Calculated properties

[Y(C2H4NO2)(OH)(H2O)5]⁺(aq), dodecahedral, singlet, ligand bound by 1 amine N and 1 carboxyl O; ligand, in any protonation state: glycinate by B3LYP-D4/C-PCM with no outer waters → bond length from Y to the ligand's carboxyl O 2.317 Å, bond length from Y to the ligand's amine N 2.519 Å, bond length from Y to hydroxide 2.178 Å, shortest bond length from Y to water 2.450 Å, longest bond length from Y to water 2.500 Å